{"formula": "CrNiAs", "sg": "P-62m", "case": "shear strain of +4.5% between the [11-20] and [1-100] directions", "xc": "CHGNet 0.3.0 (machine-learned potential)", "energy difference ΔE with respect to the unstrained lattice [meV/atom]": 1.833, "shearing stress (τ) [GPa]": 1.007}
{"formula": "Ta3W2Pt5", "sg": "P4/mmm", "case": "-1.5% biaxial strain in the (001) plane", "xc": "PBE+rVV10L", "V/N [Å3/atom]": 15.7}